Crystal, Symmetry, System, Theory, Remark, Result
SiSn, "R-3m, #166", -, WC, -, electronic density of states near the Fermi level (within about 0.2 eV) 0.215 states/eV per atom; average electron speed at the Fermi level 4.593 10⁵ m/s
TiMoGe2, "P4mm, #99", -, r²SCAN, -, electronic density of states near the Fermi level (within about 0.2 eV) 0.449 states/eV per atom; average electron speed at the Fermi level 5.497 10⁵ m/s; G_Hill 88.41 GPa; E_Hill 224.2 GPa; elastic constant C11 254.1 GPa; elastic constant C12 97.76 GPa
NbRu2Al, Fm-3m, at 6 GPa, LDA, -, electronic density of states near the Fermi level (within about 0.2 eV) 0.094 states/eV per atom
PtCu, "P-6m2, #187", -, LDA (VWN), doubtful, electronic density of states near the Fermi level (within about 0.2 eV) 0.422 states/eV per atom
B2 LuZn, "Pm-3m, #221", -, SCAN, -, electronic density of states near the Fermi level (within about 0.2 eV) 0.678 states/eV per atom; average electron speed at the Fermi level 4.987 10⁵ m/s
rock salt NbC, "Fm-3m, #225", 2.5 GPa, PBEsol, -, electronic density of states near the Fermi level (within about 0.2 eV) 0.358 states/eV per atom; average electron speed at the Fermi level 8.217 10⁵ m/s; directionally averaged bare plasma frequency 7.623 eV; (ρλ)_avg over directions 7.028 10⁻¹⁶ Ω m²
LiGaGe, "P6_3mc, #186", -, LDA, -, electronic density of states near the Fermi level (within about 0.2 eV) 0.080 states/eV per atom
Cu2RhAg, "P3m1, #156", -, PBE, -, electronic density of states near the Fermi level (within about 0.2 eV) 0.783 states/eV per atom; average electron speed at the Fermi level 3.815 10⁵ m/s
Ti4Mo2CN, "P-3m1, #164", -, PBEsol, -, electronic density of states near the Fermi level (within about 0.2 eV) 0.861 states/eV per atom
ZrWAl6, "P4/mmm, #123", -, r²SCAN, -, electronic density of states near the Fermi level (within about 0.2 eV) 0.292 states/eV per atom; G_Hill 100.9 GPa; E_Hill 240.9 GPa; elastic constant C11 227.2 GPa; elastic constant C12 117.3 GPa; elastic constant C13 55.17 GPa
HfNi2Si2, "I4/mmm, #139", -, WC, -, electronic density of states near the Fermi level (within about 0.2 eV) 0.526 states/eV per atom
AgAl3, "Pm-3m, #221", -, PBEsol, -, electronic density of states near the Fermi level (within about 0.2 eV) 0.344 states/eV per atom; average electron speed at the Fermi level 12.89 10⁵ m/s; G_Hill 23.34 GPa; E_Hill 64.53 GPa; elastic constant C11 152.3 GPa; elastic constant C12 61.02 GPa
MgGeAs2, "P3m1, #156", -, r²SCAN, -, electronic density of states near the Fermi level (within about 0.2 eV) 0.166 states/eV per atom; average electron speed at the Fermi level 2.716 10⁵ m/s
Be, "P6_3/mmc, #194", -, PBE, -, electronic density of states near the Fermi level (within about 0.2 eV) 0.074 states/eV per atom
LaAg, "Pm-3m, #221", same cell size and shape as LaZn, rSCAN, -, electronic density of states near the Fermi level (within about 0.2 eV) 0.887 states/eV per atom; average electron speed at the Fermi level 5.293 10⁵ m/s
YPt5, P6/mmm, on the lattice of YCu5, PBEsol, -, electronic density of states near the Fermi level (within about 0.2 eV) 0.609 states/eV per atom; directionally averaged bare plasma frequency 6.280 eV; in-plane Drude plasma frequency 5.459 eV; c-axis unscreened plasma energy 7.661 eV; (ρλ)_avg over directions 7.802 10⁻¹⁶ Ω m²; ρλ figure of merit for basal-plane transport 10.11 10⁻¹⁶ Ω m²